MgNiZrTi3O10 [P2/m] was studied in HSE, where its maximum on-site magnetic moment equals 1.69 μB, its magnetization equals 0.00 T and its energy change from FM to the most stable non-FM ordering equals -2 meV per magnetic atom.
Within r²SCAN, a neutral Al vacancy in Fe2PdAl2B2 [Cmmm] (Al-rich) is found to have a ΔE_f of 1.8 eV.
Within r²SCAN, Hf2LuO5I [#14] is found to have a cell volume per atom of 15 A^3/atom.
Within r²SCAN, Ac4O5Te [#164] is found to have a shear modulus of 39 GPa and a Young modulus of 104 GPa.
CuNiSb2 [#164] was studied in r²SCAN, where its magnetic moment per atom equals 0.0 μ_B/atom.
Within HSE, pyrochlore Lu2Ge2O7 [#227] is found to have a calculated bandgap energy of 5.3 eV.
The (100) facet of CrIn14Ge6S28 [#2] was studied in r²SCAN, where its specific surface energy equals 0.2 J m⁻².
The (0001) facet of OsPd2Te6 [#162] (slab: large) was studied in RPBE, where its H adsorption energy (RPBE) equals 0.04 eV, its E_ads of OOH (RPBE) equals 4.24 eV and its RPBE adsorption energy of H relative to that of OOH equals -4.20 eV.